Ir self-diffusion along the coincidence interface of Ir(111) with TiN(001), 16:11 surface unit cells, twist angle 4.3°, in-plane strain in TiN of 3.6% and 0.3%; PBEsol (remark: the same calculation in r2SCAN missed its lab check; an idealized interface); Ir vacancy formation energy: 1.40 eV; energy of formation of an Ir self-interstitial: 3.68 eV
Ir self-diffusion along the Σ3 (112)[1-10] symmetric tilt grain boundary in fcc Ir; RPBE (remark: the same calculation in r2SCAN missed its lab check); Ir vacancy formation energy: 1.36 eV; energy of formation of an Ir self-interstitial: 3.74 eV